Crystal & Space group & System & Functional & D(E) averaged from about 0.2 eV below to about 0.2 eV above E$_{F}$ [states/eV per atom] \\
\hline
Ga$_{2}$Zn$_{3}$Ag$_{2}$ & C2/m, #12 & - & DFT-HSE06 & 0.248 \\
Mo$_{4}$W$_{5}$Ta & P4/mmm, #123 & (110) slab, t$_{film}$ = 8.9 Å & BEEF-vdW & 0.814 \\